First-principles data

PBEsol predicts that the (100) surface of Pd3InSn in C2/m (14.6 Å film) has a DOS within ~0.2 eV of E_F of 0.353 states/eV per atom.

r2SCAN gives neutral C_i in RhZn7 in #225 (cell size N_atoms = 32) a maximum atomic displacement in the host lattice of 0.201 Å.